DFT results

RhAl (CsCl prototype), Σ5 (310)[001] symmetric tilt GB, Ni on Rh site (Rh-site substitution at the site of greatest compression, GB area per solute 0.84 nm²) was studied in DFT-r2SCAN (remark: not checked against measurements), where its solute segregation energy, referenced to a substitutional site in bulk RhAl (negative values favour segregation) equals -0.13 eV.
Within RPBE, substitutional P on Rh sites at the RhAl(110)/O-terminated α-quartz SiO2(0001) coincidence interface (1.25 nm² of interface per solute atom, surface cell ratio 10:6, relative rotation 0°, residual SiO2 strain 0.9% / -1.1%) (remark: not checked against measurements; an idealized interface, with no sites tried inside the SiO2; the partner has distorted) is found to have a segregation energy at the most stable site, relative to a substitutional site in bulk RhAl (negative = favorable segregation) of -5.59 eV.